Q: What does PET-OMat-S (machine-learned potential) give for FeRu (space group P4/mmm, #123)?
A: The elastic-constant Debye temperature T<sub>D</sub> is 496.0 K.

Task: estimate the PET-OMat-S (machine-learned potential) result for Sc<sub>2</sub>NiAl<sub>3</sub> (space group P-3m1, #164).
Answer: elastic-constant Debye temperature T<sub>D</sub> 370.4 K

Q: What does MACE-MPA-0 (machine-learned potential) give for Na<sub>4</sub>Br<sub>3</sub>Cl (space group Pm-3m, #221)?
A: The elastic-constant Debye temperature T<sub>D</sub> is 228.4 K.

Task: estimate the SevenNet-0 (machine-learned potential) result for Sc<sub>2</sub>TiSiO<sub>7</sub> (space group Cm, #8).
Answer: elastic-constant Debye temperature T<sub>D</sub> 576.2 K

Task: estimate the PET-OMAD-S (machine-learned potential) result for Sr3MgSe4 (space group Pm-3m).
Answer: elastic-constant Debye temperature T<sub>D</sub> 272.2 K

Task: estimate the Stillinger-Weber (force field) result for Cd3HgSe4 (space group P-43m).
Answer: elastic-constant Debye temperature T<sub>D</sub> 228.6 K

Task: estimate the MACE-MPA-0 (machine-learned potential) result for TiNb<sub>3</sub>C<sub>4</sub> (space group Pm-3m, #221).
Answer: elastic-constant Debye temperature T<sub>D</sub> 770.4 K

Q: What does DFT-PBE give for Ru<sub>3</sub>Cu (space group P-6m2, #187)?
A: The elastic-constant Debye temperature T<sub>D</sub> is 463.1 K.

Q: What does MACE-MPA-0 (machine-learned potential) give for YLu3Hf8Zr4 (space group P-6m2)?
A: The elastic-constant Debye temperature T<sub>D</sub> is 225.3 K.

Q: What does PET-OMat-S (machine-learned potential) give for Ti3Co3SiGe2 (space group P-6)?
A: The elastic-constant Debye temperature T<sub>D</sub> is 481.1 K.

Task: estimate the SevenNet-0+D3(BJ) (machine-learned potential) result for SnSiO4 (space group P2).
Answer: elastic-constant Debye temperature T<sub>D</sub> 249.4 K

Task: estimate the PET-OMat-S+D3(BJ) (machine-learned potential) result for K<sub>4</sub>SnI<sub>6</sub> (space group Pbam, #55).
Answer: elastic-constant Debye temperature T<sub>D</sub> 126.4 K

Task: estimate the MACE-MPA-0+D3(BJ) (machine-learned potential) result for Al<sub>2</sub>AsPO<sub>8</sub> (space group I-4, #82).
Answer: elastic-constant Debye temperature T<sub>D</sub> 362.9 K

Q: What does MACE-MPA-0 (machine-learned potential) give for Sc<sub>3</sub>InAlGaN<sub>6</sub> (space group Cm, #8)?
A: The elastic-constant Debye temperature T<sub>D</sub> is 675.8 K.

Task: estimate the DFT-PBE result for ZnCdS<sub>2</sub> (space group P-4m2, #115).
Answer: elastic-constant Debye temperature T<sub>D</sub> 274.3 K

Task: estimate the MACE-MPA-0 (machine-learned potential) result for InGaSb<sub>2</sub> (space group Pmn2<sub>1</sub>, #31).
Answer: elastic-constant Debye temperature T<sub>D</sub> 205.9 K